With PBEsol on rescaled r2SCAN geometries, we obtain for cleavage along a (10-10) plane decorated with H interstitials in AlN (aluminum nitride) in P63mc (B4 structure, planar density of hydrogen atoms 12.95/nm², equivalent to 2 in each primitive cell of the plane, zero net cell charge, atomic layers 1.79 Å apart at the cleavage plane, each half ending in Al and N) (remark: not checked against measurements; the guests' form in the crystal is probably only metastable) a change in the rigid work of separation per H atom (from the pure crystal's) of -0.61 eV, a peak traction (in rigid separation, estimated at r2SCAN's peak opening) of 33.8 GPa and a relative change in the peak traction (from the pure crystal's, estimated at r2SCAN's peak opening) of -19.6 %.